Calculated properties

At the vdW-DF3-opt1 level, a (001)-oriented surface of Ti<sub>2</sub>V<sub>3</sub>C<sub>4</sub> (space group C2/m, No. 12) (12.7 Å film) shows a work function of 3.3 eV. At the MACE-MPA-0 (machine-learned potential) level, CdHgZn<sub>6</sub>Se<sub>8</sub> (space group Cm, No. 8) shows a shear modulus (Hill average) of 20.61 GPa, a Young's modulus (Hill average) of 54.66 GPa, a highest zone-centre vibration of the computed cell of 222.1 cm⁻¹, a Poisson's ratio (Hill average) of 0.326, a longitudinal speed of sound in a polycrystal of 3.815 km/s and a transverse speed of sound in a polycrystal of 1.940 km/s. According to r2SCAN, Ag<sub>2</sub>CdO<sub>4</sub> (space group I4<sub>1</sub>/a, No. 88) has a volume of 12 Å³ per atom. At the r2SCAN level, Be2SnSiP4 (space group I-4) shows a volume of 18 Å³ per atom. At the HSE06 level, Hg<sub>2</sub>ZnO<sub>3</sub> (space group Cmc2<sub>1</sub>, No. 36) shows a computed gap between filled and empty levels of 0.079 eV. According to HSE06, ZnCd3STe3 (space group R3m) has a computed band gap of 1.5 eV. At the optB88-vdW level, a (001) film of Ti5WRu6 (about 13 Å thick ({110} on the underlying cubic axes)) shows a work function of 4.3 eV. At the vdW-DF-C09 level, a (001)-oriented surface of Sr<sub>2</sub>La<sub>2</sub>O<sub>5</sub> (space group Cmce, No. 64) (13.6 Å film) shows an electron affinity of 0.8 eV. According to PBEsol, a (110)-oriented surface of Zr<sub>2</sub>MnRh (space group P4/mmm, No. 123) (9.0 Å film) has a surface energy of 2.2 J/m². According to PBEsol, a neutral In-on-Te antisite in InTe (space group Fm-3m) (32-atom cell) has a density of states within about 0.4 eV of the Fermi level of 0.392 states/eV per atom. According to PBEsol, YGa<sub>4</sub>ScN<sub>6</sub> (space group C2/m, No. 12) (remark: doubtful: the cell and its end members may not have kept one structure) has an energy of mixing from Y5ScN6 and Ga5ScN6 in the C2/m structure of 61.05 meV/atom. According to DD-r²SCANH, a neutral F interstitial in SnHfGe2O7 (space group C2) (33-atom cell) (remark: doubtful) has a computed widest gap near the Fermi level of 2.360 eV. At the r²SCAN+D3(BJ) level, a neutral Hf vacancy (next to 3 S) in Hf<sub>3</sub>S<sub>3</sub>Se<sub>2</sub>Te (space group P3m1, No. 156) (36-atom cell) shows a mean outward shift of the defect site's first shell of neighbours of -0.049 Å and a largest shift of a host atom of 0.404 Å. At the PBEsol+U level, a (001)-oriented surface of wolframite-type ZnMoO<sub>4</sub> (7.3 Å film) (remark: doubtful: it includes the strain energy of another functional's geometry) shows a surface energy of 1.0 J/m². At the PBEsol level, a (11-20) surface slab of CuCoS<sub>2</sub> (about 12 Å thick (on the ordered crystal's own axes), with Zn for the outermost Co) shows a mean distance to the nearest neighbour of 2.150 Å, a height between the outermost atoms of 10.03 Å and a distance from a replaced site to the nearest atom of the rest of the film of 2.283 Å. At the r²SCAN+SOC level, the (110) surface of TiTaMoAl (space group P4mm) (6.9 Å film) shows a density of states within about 0.2 eV of the Fermi level of 0.884 states/eV per atom. According to r2SCAN, a Hf atom occupying a Ta lattice site (site 2 of 2) in TaSi<sub>2</sub>C<sub>3</sub> (space group Cm, No. 8) (1 in 6) has a lattice constant a of 12.01 Å, a lattice constant b of 3.187 Å, a lattice constant c of 7.685 Å, a mean distance from the doped site to its 4 nearest neighbours of 2.121 Å and a change in volume per atom of 0.625 %. According to r2SCAN, VMoP2 (space group P-3m1) has a density of states within about 0.2 eV of the Fermi level of 0.427 states/eV per atom and a mean Fermi velocity of 3.970 10⁵ m/s. At the PBEsol level, GaB<sub>4</sub>As<sub>5</sub> (space group Imm2, No. 44) (remark: without LO-TO splitting) shows a top optical phonon of 678 cm⁻¹. According to r2SCAN, a (010)-oriented surface of GeSi<sub>5</sub> (space group P2<sub>1</sub>/m, No. 11) (7.7 Å film, hydrogen-capped) has an ionization potential of 4.8 eV. At the TASK level, YSc3Zn8 (space group P3m1) shows a density of states within about 0.4 eV of the Fermi level of 0.569 states/eV per atom. According to WC, a (101)-oriented surface of PtIn<sub>4</sub> (space group P4/nbm, No. 125) (4.3 Å film) (remark: doubtful: it includes the strain energy of another functional's geometry) has a surface energy of 0.7 J/m². At the r2SCAN level, CdBe<sub>2</sub>HgTe<sub>4</sub> (space group I-42m, No. 121) shows an energy of formation of -0.4 eV per atom. According to PBEsol, a neutral S vacancy (3-fold site) in ZrSnS2Se2 (space group Cc) (24-atom cell, from the pure elements) has a defect formation energy of 1.3 eV.